First-principles data

Crystal; Functional; Remark; Diffuson thermal conductivity (Allen-Feldman) at 300 K [W m⁻¹ K⁻¹]; Thermal diffusivity coefficient at 300 K [mm²/s]
amorphous N46Si46H8 at 2.984 g/cm³; r2SCAN+rVV10; "a learned potential made the glass; this method failed its lab check; its conductivities tend to be low"; 1.25; 0.592
amorphous Sb44Se56; r2SCAN+rVV10; "a learned potential made the glass; this method failed its lab check; its conductivities tend to be low"; 0.175; 0.134
amorphous Nb50Hf25La25 oxide; r2SCAN+rVV10; "a learned potential made the glass; this method failed its lab check; its conductivities tend to be low"; 0.723; 0.319
amorphous Ge20As40Se40 (at.%); r2SCAN+rVV10; "a learned potential made the glass; this method failed its lab check; its conductivities tend to be low"; 0.165; 0.118